Compound & Case & Method & Remark & Result \\
\hline
melt-quenched amorphous InGaZnO4 (quench rate 3 K/ps) & hydroxyl's O at an O vacancy holding two H (charge +2) & r²SCAN & such values missed their lab check; a learned potential made the glass; some sites include a lasting rearrangement of the glass & size of the quadrupole coupling C_Q of ¹⁷O (mean over 8 sites) 5.12 MHz; size of the quadrupole coupling C_Q of ¹⁷O (lowest of 8 sites) 2.78 MHz; size of the quadrupole coupling C_Q of ¹⁷O (highest of 8 sites) 6.85 MHz; scatter (1σ) of the size of the quadrupole coupling C_Q of ¹⁷O (over 8 sites) 1.23 MHz \\
sapphire (aluminum(III) oxide) & copper at an interstitial site (Cu_i), spin magnetic moments of 1 and 0 μB in charge states +2 and +1, respectively & HISS & such barriers missed their lab check, and real ones can be far lower & Marcus capture barrier (hole capture at charge +1) 0.54 eV \\
amorphous In2O3 & In atom (bonded to 5 O; to 6 O without the defect; 2.81 Å from the defect) at an O vacancy (charge 0; the missing O was bonded to 4 In; nearest metals In at 2.0 Å, In at 2.1 Å, In at 2.3 Å, In at 2.8 Å and In at 3.4 Å) & LAK on r2SCAN geometries & such values missed their lab check, which had only other elements; a learned potential made the glass; the structure isn't a minimum in HSE06; it may ionize in a larger cell; the sign means little, as η is near 1 & quadrupole coupling C_Q of ¹¹⁵In 52 MHz \\
C2H4 on θ-TaN(0001) with a full NH layer in place of the next N layer & molecular adsorption, coverage 1.12 nm⁻² & vdW-DF2 & not checked against measurements; an idealized termination & adsorption energy (negative if bound) -0.21 eV \\
cleavage of CH3OH* into CH2OH* and H* on the (10-15) face of ruthenium predosed with 1.2 chd per square nanometre & 1.69 nm² cell, chd: 1,3-cyclohexadiene & rev-vdW-DF2 & this method missed its lab check on clean surfaces' barriers; any barrier to entering the layer is left out & energy of the transition state relative to the gas-phase reactant -0.32 eV \\
reaction cyclo[C(CHCH2)CHCHCHCH]* → cyclo[C(CCH2)CHCHCHCH]* + H* on Ru/Si-terminated CsCl-type RuSi(110) precovered with 14.4 Si per nm² & 0.97 nm² of surface per periodic cell & RPBE//rev-vdW-DF2 & the surface itself rearranges; the layer rearranges into a higher form than its reference, and a lower one may exist; the barrier may be too high, as the path starts above the reactants' lowest state & activation barrier from the adsorbed reactant 1.80 eV \\
c-boron nitride & boron-on-nitrogen antisite defect (BN), charge 0, spin 1, about Cs symmetry, nucleus: B with 4 N at 1.56 to 1.57 Å, 3.97 Å from the atom with the most spin, mean of 4 alike & HSE & the ground state is unsure & quadrupole coupling eQVzz/h of ¹¹B 0.14 MHz; net spin on the atom (in its Voronoi cell) 0.013 electrons; net s spin on the atom (in its PAW sphere) 0.002 electrons; net p spin on the atom (in its PAW sphere) 0.009 electrons \\
the aqueous cleavage of the Si-O bond of Si-OH at a corner of the cube Si8O12, whose other corners bear H (a cluster model of SiO2) by acid hydrolysis with H3O⁺ & 3 further explicit waters, etchant at 1 mol/L, associative path & ωB97M-V/SMD//B3LYP-D4 & this method missed its lab check; probably too high, as the hydronium must stay beside the bond & Gibbs energy barrier at 25 °C (largest rise from the reactants or any minimum reached first) 91.7 kJ/mol; log10 of the Eyring rate per bond in s⁻¹ (25 °C, 1 mol/L of etchant) -3.3; log10 of the second-order Eyring rate constant per bond in L mol⁻¹ s⁻¹ (25 °C, dilute limit) -3.3 \\